* BaMg2Sb2 in P-3m1, (10-10) surface, ending in half a plane of Ba over MgSb: r2SCAN+rVV10 change in distance of the outermost Ba atoms from the slab midplane on relaxation -0.15 Å
* La5Sn3O in I4/mcm, (100) surface, ending in La2Sn over LaSnO: DFT (r2SCAN) change in distance of the outermost Sn atoms from the slab midplane on relaxation -0.17 Å, change in distance of the outermost La atoms from the slab midplane on relaxation -0.18 Å
* CaPdSn in Pnma, (100) surface, ending in Ca over Sn: DFT (r2SCAN) change in distance of the outermost Ca atoms from the slab midplane on relaxation -0.26 Å
* (0001) Ca<sub>3</sub>Ni<sub>7</sub>B<sub>2</sub> surface in R-3m, #166, terminated by a half-occupied layer of Ni over Ca: DFT (r2SCAN) change in distance of the outermost Ni atoms from the slab midplane on relaxation -0.32 Å
* vacancy-ordered double perovskite rubidium hexabromotitanate(IV), (111) facet, terminated by RbBr<sub>3</sub> over Ti: r2SCAN+rVV10 change in distance of the outermost Br atoms from the slab midplane on relaxation 0.03 Å, change in distance of the outermost Rb atoms from the slab midplane on relaxation -0.24 Å
* Tl in Im-3m, (110) surface, ending in Tl over Tl: DFT (r2SCAN) change in distance of the outermost Tl atoms from the slab midplane on relaxation 0.03 Å
* (100) TbIrSi<sub>3</sub> surface in I4mm, #107, terminated by TbIrSi<sub>3</sub> over TbIrSi<sub>3</sub>: DFT (r2SCAN) change in distance of the outermost Si atoms from the slab midplane on relaxation 0.07 Å, change in distance of the outermost Tb atoms from the slab midplane on relaxation -0.25 Å, change in distance of the outermost Ir atoms from the slab midplane on relaxation -0.07 Å
* (100) Cu<sub>2</sub>MnAl Heusler alloy surface, terminated by a half-occupied layer of Cu over MnAl: DFT (r2SCAN) change in distance of the outermost Cu atoms from the slab midplane on relaxation -0.20 Å
* (001) YCo<sub>2</sub>Si surface in Cmcm, #63, terminated by YCo<sub>2</sub>Si over YCo<sub>2</sub>Si: DFT (r2SCAN) change in distance of the outermost Y atoms from the slab midplane on relaxation -0.07 Å, change in distance of the outermost Si atoms from the slab midplane on relaxation 0.09 Å
* (001) Sr<sub>3</sub>Sn<sub>2</sub>O<sub>7</sub> surface in I4/mmm, #139, terminated by O over Sr: DFT (r2SCAN) change in distance of the outermost O atoms from the slab midplane on relaxation -0.01 Å
* (101) Hf<sub>3</sub>Pd<sub>4</sub>P<sub>3</sub> surface in Pnma, #62, terminated by Pd (out of PdP) over Hf, Pd, P (out of PdP) and PdP: DFT (r2SCAN) change in distance of the outermost Pd atoms from the slab midplane on relaxation -0.35 Å
* (110) Pt<sub>2</sub>AuZn<sub>4</sub> surface in Cmmm, #65, terminated by a half-occupied layer of Zn over Zn and Pt: DFT (r2SCAN) change in distance of the outermost Zn atoms from the slab midplane on relaxation -0.08 Å
* magnesium monosulfide (MgS) in F-43m, #216, (100) facet, terminated by a half-occupied layer of Mg over S: DFT (r2SCAN) change in distance of the outermost Mg atoms from the slab midplane on relaxation -0.94 Å
* InGeTaS5 in P-1, (101) surface, ending in 3 S over InS2: DFT (r2SCAN) change in distance of the outermost S atoms from the slab midplane on relaxation 0.02 Å
* potassium pentachlorooxorhenate(V) (K<sub>2</sub>ReOCl<sub>5</sub>) in Pnma, #62, (100) facet, terminated by a half-occupied layer of O<sub>2</sub>Cl<sub>2</sub> over Re, 2 Cl, 2 K, Cl, 2 Cl, Cl, 2 K, 2 Cl, Re and O<sub>2</sub>Cl<sub>2</sub>: r2SCAN+rVV10 change in distance of the outermost Cl atoms from the slab midplane on relaxation -0.08 Å, change in distance of the outermost O atoms from the slab midplane on relaxation 0.01 Å
* (110) Cu<sub>2</sub>MoO<sub>4</sub> surface in Fddd, #70, terminated by O over Cu<sub>2</sub>MoO<sub>2</sub>: DFT (r2SCAN) change in distance of the outermost O atoms from the slab midplane on relaxation -0.22 Å
* (100) C<sub>28</sub>H<sub>28</sub>CdCl<sub>2</sub>N<sub>8</sub> surface in P-1, #2, terminated by a half-occupied layer of H over CH, CH (out of C<sub>2</sub>H<sub>3</sub>Cl), C (out of 3 C), H, C, CH, 2 C (out of 3 C), CH<sub>2</sub>Cl (out of C<sub>2</sub>H<sub>3</sub>Cl), H, H, H, C<sub>2</sub>N<sub>2</sub>, a half-occupied layer of H and H: r2SCAN+rVV10 change in distance of the outermost H atoms from the slab midplane on relaxation -0.36 Å
* (11-20) rhombohedral barium metatitanate surface, terminated by a half-occupied layer of O over BaTiO: DFT (r2SCAN) change in distance of the outermost O atoms from the slab midplane on relaxation -0.34 Å
* (211) SrAu<sub>4</sub>Cd<sub>2</sub> surface in I4/mmm, #139, terminated by Au over Cd: DFT (r2SCAN) change in distance of the outermost Au atoms from the slab midplane on relaxation -0.37 Å
* Cu2HgGeTe2Se2 in C2, (100) surface, ending in half a plane of Cu over Te: r2SCAN+rVV10 change in distance of the outermost Cu atoms from the slab midplane on relaxation -1.20 Å
* (211) YMoB<sub>4</sub> surface in Pbam, #55, terminated by YMoB<sub>4</sub> over YMoB<sub>4</sub>: DFT (r2SCAN) change in distance of the outermost Y atoms from the slab midplane on relaxation 0.01 Å
* (101) Ba<sub>3</sub>Ti<sub>2</sub>S<sub>7</sub> surface in I4/mmm, #139, terminated by a half-occupied layer of Ba over S: DFT (r2SCAN) change in distance of the outermost Ba atoms from the slab midplane on relaxation -0.33 Å
* Co2PdNb4Se12 in C2/m, (20-1) surface, ending in Se over Se and Se: r2SCAN+rVV10 change in distance of the outermost Se atoms from the slab midplane on relaxation 0.03 Å
* ruarsite (RuAsS), (100) facet, terminated by S over Ru: DFT (r2SCAN) change in distance of the outermost S atoms from the slab midplane on relaxation -0.15 Å